[PBEsol ΔSCF on r²SCAN+rVV10 geometries] clean amorphous InGaZnO₄ surface, C atom (bonded to 3 H and Si; one of 2 alike) of intact adsorbed SiMe2(NMe2)2, surface coverage 0.86 nm⁻² (remark: its lab check passed, but had no case like this; one small patch, and a learned potential made the glass): C 1s core-level binding energy (CLBE, from the surface's pre-adsorption vacuum level, aligned to one measured peak) = 290.66 eV
[r2SCAN] alpha-quartz SiO2 (P3221), As on Si's site next to interstitial H, charge 0, C1 symmetry, local vibrational mode: the 2nd highest of 4, in a phonon gap (remark: its lab check passed, but had no case like this): Δω_harm (H→D at the defect) = -29.2 cm⁻¹, H/D wavenumber ratio in the harmonic approximation on deuteration of the defect = 1.030